When a freestanding (10-10)-oriented α-Ga2O3 (corundum structure, R-3c) film 10 cation layers thick (indexed on a 5.0 × 5.0 × 13.4 Å cell, with 7 H2O taken up on each face per 67 Å² cell) is calculated with r2SCAN+rVV10 (remark: not checked against measurements; some molecules are loosely bound and turn easily; sensitive to the arrangement of H), the separation of cation layers 7 and 8 (layer 1 at the face with the higher vacuum level) is 1.448 Å, the separation of cation layers 8 and 9 (layer 1 at the face with the higher vacuum level) is 1.427 Å and the separation of cation layers 9 and 10 (layer 1 at the face with the higher vacuum level) is 1.475 Å.